When orthorhombic Hf4Zr3Sn (Pmm2) (ε_[010] = -1.5%, uniaxial) is calculated with DFT (PBEsol), the lattice parameter a is 3.212 Å, the lattice constant b is 9.916 Å, the c-axis length is 5.433 Å, the density is 10.62 g/cc, the mean nearest-neighbour distance is 3.056 Å and the d_min(Hf–first shell) is 3.026 Å.